r2SCAN gives SnSi5Ge6 [Pm] (-1.6% uniaxial strain along [100]) a V/N of 22.2 Å^3/atom.
PBEsol+D3(BJ) predicts that InGaAsSb [R3m] has a V/N of 27.4 Å^3/atom.
PBE+D3 gives MgCuPBr [P4/mmm] a V/N of 18.8 Å^3/atom.
r2SCAN gives HgZn₃Se₂Te₂ [Pm] a V/N of 27.0 Å^3/atom.
r2SCAN gives CdHg₃S₂Te₂ [Cmm2] a V/N of 30.5 Å^3/atom.
PBE predicts that ZnSiSe₃ [R3c] has a V/N of 21.0 Å^3/atom.
optB88-vdW predicts that HgPNI₂ [Amm2] (under an applied pressure of 1 GPa) has a V/N of 30.5 Å^3/atom.
PBEsol gives La2GaAlO6 [P4/mmm] a V/N of 11.1 Å^3/atom.
PET-OMat-S (machine-learned potential) gives Mg3ZnS4 [R-3m] (at 6 GPa) a V/N of 16.4 Å^3/atom.
r2SCAN gives Ba₂SrTi₃O₉ [Pm] (biaxially strained by -2.4% in the (001) plane) a V/N of 12.5 Å^3/atom.
PET-MAD-S 1.6+D3(BJ) (machine-learned potential) predicts that cubic perovskite caesium calcium chloride [Pm3̄m] has a V/N of 31.0 Å^3/atom.
PBE gives MgZn₃O₄ [P3m1] a V/N of 12.3 Å^3/atom.